Fluorine trapped by the boron vacancy in zirconium diboride [P6/mmm, No. 191] (F next to 3 Zr and 4 B) was studied in PBEsol on rescaled r²SCAN geometries (remark: not checked against measurements), where its binding energy of interstitial F to the vacancy (positive if they attract, without zero-point energy) equals 3.39 eV and its binding energy of interstitial F to the vacancy (positive if they attract, with zero-point energy from r2SCAN) equals 3.39 eV.

F trapped at a vacancy of W in WC [P-6m2] (F next to 2 W and 6 C) was studied in r²SCAN+rVV10 on rescaled r²SCAN geometries (remark: not checked against measurements), where its binding energy of interstitial F to the vacancy (positive if they attract, without zero-point energy) equals 3.47 eV and its binding energy of interstitial F to the vacancy (positive if they attract, with zero-point energy from r2SCAN) equals 3.50 eV.

Within RPBE on rescaled r²SCAN geometries, fluorine trapped by the silicon vacancy in molybdenum disilicide [I4/mmm, No. 139] (F next to 1 Mo and 4 Si) (remark: not checked against measurements) is found to have a binding energy of interstitial F to the vacancy (positive if they attract, without zero-point energy) of 4.05 eV and a binding energy of interstitial F to the vacancy (positive if they attract, with zero-point energy from r2SCAN) of 4.07 eV.